1. S segregated to the Σ3 (112)[1-10] coherent twin STGB in body-centred cubic W, on W sites, solute coverage 1.36 atoms/nm²: r2SCAN shortest S-W distance 2.44 Å, Bader charge of the S solute -1.06 e, expansion normal to the boundary, relative to the clean one -0.04 Å